DFT results

Formula  Space group  Case  Method  Remark  Result
gas-phase dissociative ionization e⁻ + Hf(MeCp)2(OMe) → Hf(MeCp)2⁺ + OCH3 + 2 e⁻  -  -  r2SCAN-D4//ωB97X-D3(BJ)  not checked against measurements  reaction threshold energy from thermochemistry at 0 K 10.13 eV
HfZrO4  Pc  Y on Hf's site, net spin 2 μB at charge +1 and 1 μB at charge 0, in a metastable form at charge 0  HISS  the same atoms are lower as another defect  mass-weighted atomic displacement between the relaxed +1 and 0 charge states 3.42 amu^½ Å; largest single-atom relaxation between charge states +1 and 0 0.17 angstrom
isolated neutral V–Hg diatomic system  -  lowest electronic state found, spin-unrestricted  scalar-relativistic MP2  unlike r2SCAN's  net number of unpaired spins at a separation of 1.1 Å 5
InGaZnO$_4$ (space group R3m) doped with 3.1×10²¹ cm⁻³ Sn on 25% of the In sites  -  crystal with Ga and Zn in separate layers, periodic array of neutral dopants, at the undoped r2SCAN lattice, no spin-orbit coupling  r²SCAN  not checked against measurements  dopant-induced VB edge shift (host-core reference) 0.018 eV; spectral weight P$_{Km}$(k) of the valence band edge state 99 %; percentage contribution of tin to the valence band maximum (VBM) 0.0 %; ΔE$_{CBM}$ (doped minus undoped, host cores aligned) -0.281 eV; remaining spectral weight at the bottom of the conduction band 96 %; percentage contribution of tin to the conduction band minimum (CBM) 8.5 %
the aqueous cleavage of the Si-C bond of Si(OH)3-CH2CH2SiH3 (a cluster model of SiC or SiCO) by HF  -  3 further explicit waters, etchant at 1 mol/L, associative path  ωB97M-V/C-PCM//B3LYP-D4  this method missed its lab check; the change with temperature is unreliable  log10 of the pseudo-first-order Eyring rate constant per bond in s⁻¹ at 80 °C and 1 mol/L etchant -13.6
Cl-covered Si(001)-2×1 with rebonded SB steps  -  reaction SiH2(g) + Cl* → SiH2Cl* (insertion in a surface bond) at a surface Si atom that is rebonded to a step, 4.73 nm² cell  HSE06-D3(BJ)//r2SCAN+rVV10  not checked against measurements; a higher saddle may lie on the way  activation energy from the adsorbed state 1.29 eV
Al(acac)(CH3) adsorbed on Ru(10-15)  -  acac: acetylacetonate  rev-vdW-DF2  this method missed its lab check; some starts fell apart, so it may be short-lived  formation energy referenced to solid Al and gas-phase CH$_4$, H$_2$O and H$_2$ 1.11 eV
amorphous Ga-Zn mixed oxide with a molar Ga-to-Zn ratio of 1:2  -  Ga atom (bonded to 4 O at 1.82 to 1.86 Å), defect-free, quenched sample 2  r²SCAN  such values missed their lab check; a learned potential made the glass  quadrupole interaction constant C_Q of the ⁷¹Ga nucleus 7.6 MHz; quadrupolar asymmetry 0.40
Ga–P bond scission in Ga(OH)$_2$(H$_2$O)-PH$_2$, a molecular model of GaP, via acidic hydrolysis with H$_3$O⁺ in water  -  3 further explicit waters, etchant at 1 mol/L, hydrolysis  LC-ωPBE-D3(BJ)/SMD//B3LYP-D4  this method missed its lab check; the metal has fewer neighbors than in many solids, so may react far more easily than its film; the metal may hold too few waters; ωB97M-V's barriers on metals are below measured ones  Δ‡G at 25 °C (greatest increase from the reactants or any preceding local minimum) 51.1 kJ mol⁻¹; log10 of the pseudo-first-order Eyring rate constant per bond in s⁻¹ at 25 °C and 1 mol/L etchant 3.8
the gas-phase reaction CrO2(OiPr)2 → CrO2H(OiPr) + Me2CO  -  -  transition-state theory on ωB97M(2)//PBE0-D3(BJ)  not checked against measurements  log10 k$_{uni}$ (s⁻¹) in the high-pressure limit at 200 °C -6.6; log10 k$_{uni}$ (s⁻¹) in the high-pressure limit at 300 °C -3.0; log10 k$_{uni}$ (s⁻¹) in the high-pressure limit at 400 °C -0.5
amorphous SiO$_2$ surface carrying 4.1 × 10¹⁴ OH/cm²  -  band of the torsion of OH bonded to Si (mixed with the bend of OH bonded to Hf and Si; one mode per cell) at the reacting site before the step O-H* + (O)2HfCl2* → (O)3HfCl* + HCl (earlier: HfCl4 binds at O-H and loses Cl as HCl, then the grafted group loses Cl as HCl to another O-H), 1.5 nm² cell  r2SCAN+rVV10  not checked against measurements; one small patch, and a learned potential made the glass  per-cell infrared absorption intensity for light polarized normal to the surface 0.1 km/mol
Cu(111) + 9.1 H/nm² (adsorbed on the bare surface)  -  0.66 nm² cell  r2SCAN+rVV10  -  number of severed backbonds in the slab cell 0.0
hydroxylated α-Al$_2$O$_3$(0001) with a bridging OH density of 15.3 nm⁻²  -  band of the antisymmetric Hf-Cl stretch of Cl bonded to Hf (one mode per cell) at the reacting site after the step O-H* + HfCl4 → O-HfCl3* + HCl, 1.4 nm² cell  GGA-PBEsol  not checked against measurements; the product may have lower forms; less sure, as it couples to atoms that were held  per-cell infrared absorption intensity for light polarized normal to the surface 4.5 km/mol
a-InGaZnO$_4$ (cooling rate 270 K/ps)  -  O atom (of a hydroxyl; neighbours Zn at 2.00 Å (which has 4 O), In at 2.16 Å (5 O), In at 2.60 Å (6 O); H at 0.977 Å; 0.98 Å from the defect) at interstitial H (charge +1; as a hydroxyl; nearest metals Zn at 2.3 Å, In at 2.5 Å, Zn at 2.8 Å, In at 2.9 Å and Zn at 3.1 Å)  r2SCAN ΔSCF  a learned potential made the glass; without the cell's charged background, about 0.2 eV higher per unit of positive charge  ΔE$_B$(O 1s) with respect to the pristine-film O average 1.55 eV
CH$_3$O-covered Si/Ti-terminated C54-TiSi$_2$(131) (a < b < c setting)  -  1.11 nm² cell  rev-vdW-DF2  -  WF at 6.3 per nm² 3.26 eV; layer-averaged Bader charge of the adsorbates at a surface density of 6.3 nm⁻² -0.70 e; WF at 9.0 per nm² 3.07 eV; layer-averaged Bader charge of the adsorbates at a surface density of 9.0 nm⁻² -0.68 e; WF at 10.0 per nm² 2.89 eV; layer-averaged Bader charge of the adsorbates at a surface density of 10.0 nm⁻² -0.72 e
isolated neutral Zr–Ba diatomic system  -  lowest electronic state found  scalar-relativistic r2SCAN  -  energy spacing of the two most stable electronic configurations identified at an interatomic distance of 0.5 Å 0.20 eV; energy spacing of the two most stable electronic configurations identified at an interatomic distance of 0.6 Å 0.23 eV; energy spacing of the two most stable electronic configurations identified at an interatomic distance of 0.7 Å 0.06 eV; energy spacing of the two most stable electronic configurations identified at an interatomic distance of 0.9 Å 0.36 eV; energy spacing of the two most stable electronic configurations identified at an interatomic distance of 1 Å 0.25 eV; energy spacing of the two most stable electronic configurations identified at an interatomic distance of 1.1 Å 0.17 eV